First-principles data

r2SCAN+rVV10 predicts that Tl2AgSrCl5 (space group Cmc21) has an energy above hull (E_hull) of 36 meV per atom, a cohesive energy per atom of 3.46 eV atom⁻¹, a D_calc of 5.13 g/cc and a formation energy E_f calculated with spin–orbit coupling (SOC) of -1.598 eV atom⁻¹.
r2SCAN+rVV10 predicts that MgGeO3 (space group P21/m) has a mean Bader atomic volume of magnesium of 5.0 Å3, a mean Bader atomic volume of germanium of 7.7 Å3 and a mean Bader atomic volume of oxygen of 15.5 Å3.